transition-state theory on optB88-vdW//r²SCAN+rVV10 predicts that bis(acetylacetonato)dicarbonylruthenium adsorbed on TiN(111) with a full monolayer of O at the next-layer N lattice sites and 1/3 ML H bonded to O (1.62 nm² slab cell, gas phase at 10 Pa) (remark: not checked against measurements) has a log10 θeq of the intact molecule at 250 °C, neglecting reactions of -6.3.
transition-state theory on ωB97M-V//r²SCAN+rVV10 predicts that the reaction MoO2Cl2 → MoO2Cl* + Cl* at a full inhibitor layer of (dimethylamino)trimethylsilane (bound by SiMe3(NMe2) + H* → SiC3H9* + C2H7N; 3.1 per nm²) on hydroxylated (-111) surface of monoclinic HfO2 with terminal and bridging OH coverages of 2.3 and 2.3 nm⁻², respectively (1.31 nm² slab cell, gas phase at 10 Pa) (remark: not checked against measurements; from a constrained structure, not a true saddle; in the adsorbed product the ligand only bridges to the surface; the product can fall back, so it assumes a further step that takes 1 s; the top may be a constrained point on the way into the layer; the top of the way in, as none of the reaction's own was located; with estimated vibrations) has a log10 of the site-normalised net rate (s⁻¹) at 250 °C, parallel reactions not considered of -5.7, a log10 of the site-normalised net rate (s⁻¹) at 400 °C, parallel reactions not considered of -7.3 and a log10 of the site-normalised net rate (s⁻¹) at 550 °C, parallel reactions not considered of -8.3.
ωB97M-V//r²SCAN+rVV10 predicts that the reaction O-[C3H9Si]* + LaCp3 → O-La(C5H5)2* + [C3H9Si]C5H5 (LaCp3 = tris(cyclopentadienyl)lanthanum) at a full inhibitor layer of (dimethylamino)trimethylsilane (bound by SiMe3(NMe2) + H* → SiC3H9* + C2H7N; 2.8 per nm²) on amorphous SiO2 with 4.1 OH/nm² (cell footprint 1.45 nm²) (remark: not checked against measurements; one patch of a glass that a learned potential made; the slab has a lower form) has an energy of the adsorbed products relative to the separated reactants of 0.51 eV and an energy of the separated products relative to the separated reactants of 0.67 eV.